Computed values

Task: estimate the MEAM (force field) result for L12 Fe3Pt ((111)-plane biaxial strain: +1.5%).
Answer: lowest zone-center optical phonon frequency (negative if imaginary) 137.9 cm-1

Q: What does rVV10 give for GeBiTe3 (R-3) (same cell size and shape as GeSbTe3)?
A: The lowest zone-center optical phonon frequency (negative if imaginary) is 27.79 cm-1.

Q: What does PBEsol give for TiPt5P (P4/mmm)?
A: The lowest zone-center optical phonon frequency (negative if imaginary) is 72.25 cm-1.

Q: What does PBEsol give for A15 Ta3Au (Pm-3n) (uniaxially strained by +1% along [001])?
A: The lowest zone-center optical phonon frequency (negative if imaginary) is 70.77 cm-1.

Task: estimate the PBEsol result for V6N2O (P-31m).
Answer: lowest zone-center optical phonon frequency (negative if imaginary) 197.4 cm-1, phonon contribution to the basal-plane electrical resistivity at 300 K 21.80 micro-ohm cm, phonon-induced electrical resistivity in the c direction at 300 K 17.53 micro-ohm cm, e-ph coupling constant 0.440 and electron MFP at 300 K 4.384 nm

Task: estimate the PET-OMat-S (machine-learned potential) result for ReCu4In (F-43m).
Answer: lowest zone-center optical phonon frequency (negative if imaginary) 73.55 cm-1

Q: What does Stillinger-Weber (force field) give for Cd3Zn2Te5 (R3m) (-1.5% uniaxial strain along [11-20])?
A: The lowest zone-center optical phonon frequency (negative if imaginary) is 29.24 cm-1.

Q: What does SevenNet-l3i5 (machine-learned potential) give for ScAlRh2 (Fm-3m)?
A: The lowest zone-center optical phonon frequency (negative if imaginary) is 165.9 cm-1.

Task: estimate the PET-OMAD-S (machine-learned potential) result for K2PbHfTe4 (P2/m) (under 0.5 GPa pressure).
Answer: lowest zone-center optical phonon frequency (negative if imaginary) 33.07 cm-1

Task: estimate the r²SCAN+rVV10 result for Ge3O4 (P2_1/c) (uniaxially strained by +1.5% along [001]).
Answer: lowest zone-center optical phonon frequency (negative if imaginary) 107.8 cm-1

Q: What does r2SCAN give for MgS (R3m) (remark: doubtful: two programs disagree under PBEsol)?
A: The lowest zone-center optical phonon frequency (negative if imaginary) is 79.23 cm-1.

Q: What does SevenNet-l3i5 (machine-learned potential) give for Ba2ZnO3 (Immm)?
A: The lowest zone-center optical phonon frequency (negative if imaginary) is 64.22 cm-1.

Q: What does PET-OMAD-S (machine-learned potential) give for LaInSe2 (P2_1/m)?
A: The lowest zone-center optical phonon frequency (negative if imaginary) is 45.68 cm-1.

Q: What does PET-OMAD-S (machine-learned potential) give for ordered KLiSe0.5Te0.5 (P4mm)?
A: The lowest zone-center optical phonon frequency (negative if imaginary) is 78.16 cm-1, the mean phonon thermal conductivity κ_ph at a temperature of 300 K is 1.645 W m-1 K-1, the lattice contribution to the thermal conductivity normal to the c axis at 300 K is 1.968 W m-1 K-1, the κ_L,c(300 K) is 1.000 W m-1 K-1 and the average lattice thermal conductivity of the isotopically pure crystal at 300 K is 1.676 W m-1 K-1.

Q: What does LDA give for ordered Sn0.5Ge0.5S2 (Cmmm)?
A: The lowest zone-center optical phonon frequency (negative if imaginary) is -104.8 cm-1.

Q: What does rVV10 give for As4Se3 (R-3m) (at 3 GPa)?
A: The lowest zone-center optical phonon frequency (negative if imaginary) is 39.78 cm-1.

Q: What does r2SCAN give for Mg2Ni3As (R-3m)?
A: The lowest zone-center optical phonon frequency (negative if imaginary) is 120.7 cm-1.

Q: What does HSE03 give for MnFe7 (Fm-3m)?
A: The lowest zone-center optical phonon frequency (negative if imaginary) is 109.9 cm-1.

Task: estimate the r2SCAN result for TaVSn2 (I4mm) (under 1 GPa pressure).
Answer: lowest zone-center optical phonon frequency (negative if imaginary) 68.23 cm-1

Q: What does HSE06 give for NiAl2 (Cmmm)?
A: The lowest zone-center optical phonon frequency (negative if imaginary) is 118.3 cm-1.

Q: What does GFN1-xTB (tight binding) give for ordered Ga0.6Al0.4P0.8As0.2 (R3m)?
A: The lowest zone-center optical phonon frequency (negative if imaginary) is 48.31 cm-1.

Q: What does LDA give for HfTeH2 (R3m)?
A: The lowest zone-center optical phonon frequency (negative if imaginary) is 141.8 cm-1.

Q: What does PBEsol give for NbWMo2Si8 (Pmmm)?
A: The lowest zone-center optical phonon frequency (negative if imaginary) is 156.7 cm-1, the e-ph coupling constant is 0.207 and the electron MFP at 300 K is 11.26 nm.

Task: estimate the PBEsol result for MnVCo6In4 (C2/m).
Answer: lowest zone-center optical phonon frequency (negative if imaginary) 69.90 cm-1

Q: What does PBEsol give for BTaO4 (F-43m)?
A: The lowest zone-center optical phonon frequency (negative if imaginary) is 46.29 cm-1, the ⟨ε_∞⟩ is 2.670, the static refractive index n(0) averaged over directions is 1.634 and the birefringence (n_e − n_o) is 0.000.

Q: What does PBEsol give for HgZn3SeTe3 (R3m) (at 2 GPa)?
A: The lowest zone-center optical phonon frequency (negative if imaginary) is 18.47 cm-1.

Q: What does HSE06 give for BaMnGa2Ge (P4/mmm) ((100)-plane biaxial strain: +2.4%)?
A: The lowest zone-center optical phonon frequency (negative if imaginary) is 101.1 cm-1.

Q: What does PBEsol give for Ti3Cu4 (I4/mmm)?
A: The lowest zone-center optical phonon frequency (negative if imaginary) is 116.0 cm-1.

Q: What does PBEsol give for CoNi2Cd3 (P4/mmm) (same cell size and shape as CoNi2Ga3)?
A: The lowest zone-center optical phonon frequency (negative if imaginary) is 139.1 cm-1.

Q: What does r2SCAN give for HgPbZn3S3Te2 (Cm)?
A: The lowest zone-center optical phonon frequency (negative if imaginary) is 17.26 cm-1.

Q: What does HSE06 give for chalcopyrite silver gallium ditelluride (uniaxially strained by -1.5% along [110])?
A: The lowest zone-center optical phonon frequency (negative if imaginary) is 32.95 cm-1.

Task: estimate the HSE06 result for LuZr3In2 (P-3m1).
Answer: lowest zone-center optical phonon frequency (negative if imaginary) 71.64 cm-1